{"formula": "bare GaP(110)", "case": "etch step *PH2 + *PH → *P + PH3(g) (PH3 forming from PH2 and a neighbouring PH; once the site has reacted with 3 HCl), 1.25 nm² cell", "xc": "r²SCAN+rVV10", "remark": "the initial surface may have a lower form; the product's form varies between like surfaces", "zero-point correction to the reaction energy to the separated products [eV]": -0.09}
{"formula": "clean GaN(0001) with N adatoms, strained by −1.5% in its plane", "case": "reaction 2 N (adatoms) → N2(g) (desorption of a group V dimer) at two adatoms in neighbouring hollows (bare N and bare N), not counting the cost of moving one adatom there from the 2×2 pattern, 1.02 nm² cell", "xc": "r²SCAN+rVV10", "zero-point energy correction to the reaction energy to the separated products [eV]": -0.06}
{"formula": "silicon (100) surface in the 2×1 reconstruction with one hydrogen atom at each end of every dimer", "case": "etch step (*Si)SiI3 → *SiI + SiI2(g) (SiI2 leaving; once the site has reacted with 2 HI), 1.18 nm² surface cell", "xc": "r²SCAN+rVV10", "remark": "may include the relief of strain in an etched pit", "zero-point correction to the reaction energy to the separated products [eV]": -0.04}
{"formula": "AlN (0001) surface, H-covered", "case": "reaction N2H4(g) + H* → N2H3* + H2(g) (exchange with a surface group; the molecule's H atom bonds to the surface group's H atom, and the rest of the molecule stays on the surface) at a surface Al atom, H on three of every four top atoms, 1.00 nm² cell", "xc": "r²SCAN+rVV10", "remark": "other bonds change too", "vibrational zero-point energy of the separated products relative to the separated reactants [eV]": -0.12}
{"formula": "amorphous TiO2", "case": "reaction Ti-O + CH3OH → Ti-OCH3 + H-O of one molecule with one Ti-O bond, at one 1.96 Å bond picked as typical, with the attacked Ti bonded to 6 O, and the leaving O to 3 Ti at angles of 99° and 102° to the bond", "xc": "r²SCAN+rVV10", "remark": "a learned potential made the glass; other bonds change too; the attacked bond doesn't fully break", "ZPE(products) − ZPE(free reactant molecule) − ZPE(empty glass) [eV]": 0.14}
{"formula": "Ta3N5 in the amorphous state", "case": "reaction Ta-N + HCl → Ta-Cl + H-N of one molecule with one Ta-N bond, single 2 Å bond picked for low TS energy, attacked Ta 5-fold coordinated by N, leaving N 3-fold coordinated by Ta with its other bonds at 113° and 137° to this one", "xc": "r²SCAN+rVV10", "remark": "a learned potential made the glass; other bonds change too; the molecule splits at another bond first; the attacked bond doesn't fully break", "ZPE(products) − ZPE(free reactant molecule) − ZPE(empty glass) [eV]": 0.16}
{"formula": "HfO2 in the amorphous state", "case": "reaction Hf-O + H2S → Hf-SH + H-O of one molecule with one Hf-O bond, at one 2.08 Å bond selected for low transition-state and product energies, attacked Hf coordinated by 6 O, leaving O by 3 Hf, Hf–O–Hf angles of 106° and 147° to the breaking bond", "xc": "r²SCAN+rVV10", "remark": "a learned potential made the glass; other bonds change too; the attacked bond doesn't fully break", "ZPE(products) − ZPE(free reactant molecule) − ZPE(empty glass) [eV]": 0.19}
{"formula": "hydroxylated wurtzite-phase ZnO(0001) surface, with 5.6 bridging OH per nm²", "case": "reaction O-H* + InCl3 → O-InCl2* + HCl (first ligand exchange), 1.08 nm² supercell", "xc": "r²SCAN+rVV10", "remark": "the polar slab has an unscreened field", "vibrational zero-point energy of the separated products relative to the separated reactants [eV]": -0.10}
{"formula": "MgSiO3 in the amorphous state", "case": "reaction Si-O + HCl → Si-Cl + H-O of one molecule with one Si-O bond, reaction at Si in 4-fold O coordination, cleaving a representative 1.6 Å bond to O that is linked to 1 Si and 2 Mg at 103° and 137° to the cleaved bond", "xc": "r²SCAN+rVV10", "remark": "a learned potential made the glass; other bonds change too; the molecule splits at another bond first; counted from a lower form of the glass", "ZPE(products) − ZPE(free reactant molecule) − ZPE(empty glass) [eV]": 0.15}
{"formula": "fluorinated beta-Ga2O3(010), 11.6 F/nm²", "case": "ligand transfer F* + TiCl4 → Cl* + TiFCl3, which hands Cl to a top Ga atom (originally bonded to 3 F and 2 O; already with 2 Cl in place of as many F), 1.37 nm² surface cell", "xc": "r²SCAN+rVV10", "remark": "the ligand ends on another atom; the surface is metastable, as it has a lower form", "difference in zero-point vibrational energy between the separated products and the separated reactants [eV]": 0.00}
{"formula": "Na2Si2O5 in the amorphous state", "case": "reaction Si-O + HF → Si-F + H-O of one molecule with one Si-O bond, at one 1.58 Å bond picked for a low product, with the attacked Si bonded to 4 O, and the leaving O to 1 Si and 3 Na at angles of 98°, 104° and 114° to the bond", "xc": "r²SCAN+rVV10", "remark": "a learned potential made the glass; other bonds change too; the molecule splits at another bond first; the attacked bond doesn't fully break", "ZPE(products) − ZPE(free reactant molecule) − ZPE(empty glass) [eV]": 0.10}
{"formula": "Ge(110) with one F bonded to every outermost Ge atom", "case": "etch step (*Ge)(*GeF)GeF2 + H(g) → (*Ge)GeHF2 + *GeF• (H• breaking the Ge-Ge chain bond; once the site has reacted with 1 F2), 1.36 nm² surface cell", "xc": "r²SCAN+rVV10", "zero-point correction to ΔEr, infinitely separated reactants to product [eV]": 0.20}